Simulation summary

bcc Fe (space group Im-3m), Mn substitutional, 1/32 substitution | LAK (remark: doubtful: it includes the strain energy of another functional's geometry) | substitution energy: 1.11 eV
InBNSb (space group R3m), C substitutional on N, 1/7 substitution | PBEsol | substitution energy: 1.30 eV
Ni₃CoSi₈ (space group Pm-3m), Ru substitutional on Ni, 1/12 substitution | PBEsol (remark: doubtful) | substitution energy: -0.49 eV
CdGeP₂ (space group R3m), Al substitutional on Ge, 1/7 substitution | LDA (remark: doubtful: it includes the strain energy of another functional's geometry) | substitution energy: -1.11 eV
AgSb₂AlTe₅ (space group P3m1), Sn substitutional on Al, 1/4 substitution | rev-vdW-DF2 | substitution energy: 0.29 eV
In₃As₂Sb (space group P1), Mg substitutional on In (site 4 of 6), 1/12 substitution | PET-OMAD-S (machine-learned potential) | substitution energy: -0.08 eV
Sn₄Si₄C₅Ge₃ (space group Pm), N substitutional on C (next to 2 Si and 2 Sn), 1/10 substitution | r2SCAN | substitution energy: -0.59 eV
As₃SbSe₃Te₃ (space group P1), Sn substitutional on As (next to 3 Se and 3 Te), 1/9 substitution | MACE-MPA-0+D3(BJ) (machine-learned potential) | substitution energy: -0.86 eV
MgCu4Sn (space group F-43m), Zn substituting for Cu, 1 in 16 | PBEsol | substitution energy: -0.05 eV
Cr₅P₄I₄ (space group P3m1), Te substitutional on I (3-fold site), 1/8 substitution | MACE-MPA-0 (machine-learned potential) | substitution energy: 0.34 eV
PtTi₂ZrSi₄ (space group Pm), Ge substitutional on Si (site 1 of 4), 1/16 substitution | PET-OMAD-S (machine-learned potential) | substitution energy: 0.62 eV
Al₂O₃ (space group R3m), P substitutional on O (site 2 of 3), 1/21 substitution | PBEsol | substitution energy: 8.64 eV
LaTiNO2 (space group I212121), Zr substituting for La, 1 in 6 | r2SCAN | substitution energy: 1.88 eV
ordered Ge₀.₄Si₀.₆ (space group C2/m), Ga substitutional on Ge (next to 1 Ge and 3 Si), 1/12 substitution | SevenNet-l3i5 (machine-learned potential) | substitution energy: 0.13 eV
Hf₆C₅ (space group C2/m), P substitutional on C (site 3 of 3), 1/15 substitution | PBEsol | substitution energy: 0.56 eV
ordered Ge₁.₅Si₁.₅N₄ (space group Imm2), B substitutional on Si (6-fold site), 1/6 substitution | LDA (remark: doubtful: it includes the strain energy of another functional's geometry) | substitution energy: 3.57 eV
Al₂HgS₄ (space group I4₁/amd), In substitutional on Hg, 1/4 substitution | PBE (remark: doubtful) | substitution energy: 0.05 eV
PdNa₂C₂ (space group P-3m1), As substitutional on C, 1/12 substitution | WC (remark: doubtful: it includes the strain energy of another functional's geometry) | substitution energy: 1.82 eV
Ga (space group Cmce), Si substitutional, 1/32 substitution | MACE-MPA-0 (machine-learned potential) | substitution energy: 0.51 eV
TaHfTe₄ (space group P-3m1), Ti substitutional on Hf, 1/4 substitution | MACE-MPA-0 (machine-learned potential) (remark: doubtful: it includes the strain energy of another functional's geometry) | substitution energy: 0.20 eV
InGa2SbBi2 (space group P3m1), Pb substituting for Ga (next to 4 Bi), 1 in 8 | LDA | substitution energy: 0.56 eV
NiCo (space group P-6m2), Au substitutional on Co, 1/18 substitution | MACE-MPA-0 (machine-learned potential) | substitution energy: 0.90 eV
Al₃GaN₂As₂ (space group R3m), S substitutional on N (next to 3 Al and 1 Ga), 1/8 substitution | SCAN (remark: doubtful: it includes the strain energy of another functional's geometry) | substitution energy: -0.58 eV
WMoSe₃Te (space group P3m1), As substitutional on Se (site 4 of 6), 1/18 substitution | optB88-vdW (remark: doubtful: it includes the strain energy of another functional's geometry) | substitution energy: 1.39 eV
Zn₅CdO₆ (space group P3m1), Ni substitutional on Zn (site 1 of 5), 1/15 substitution | PBE | substitution energy: 2.21 eV
Zr2Ta5C7 (space group P-1), W substituting for Ta (site 1 of 3), 1 in 10 | r2SCAN | substitution energy: 1.91 eV
ordered Zr₀.₂₅Ti₀.₇₅Si₂ (space group Amm2), As substitutional on Si (next to 2 Si, 4 Ti and 2 Zr), 1/24 substitution | PET-OMat-S (machine-learned potential) | substitution energy: 0.29 eV
CdAl2S4 (space group I41/amd), In substituting for Al, 1 in 8 | PBEsol+D3(BJ) (remark: doubtful: it includes the strain energy of another functional's geometry) | substitution energy: 1.43 eV
InGaAl2P4 (space group R3m), Pb substituting for Al (site 1 of 2), 1 in 8 | LDA (remark: doubtful: it includes the strain energy of another functional's geometry) | substitution energy: 2.48 eV
Cd₃Sc (space group P6₃/mmc), Mn substitutional on Sc, 1/6 substitution | PBEsol | substitution energy: 2.03 eV
ordered Zr₀.₅Ti₀.₅H₂ (space group C2/m), Bi substitutional on Zr, 1/4 substitution | PET-MAD-S 1.6 (machine-learned potential) (remark: doubtful) | substitution energy: 3.93 eV
zinc blende ScN (space group F-43m), Al substitutional on Sc, 1/16 substitution | r2SCAN | substitution energy: 1.09 eV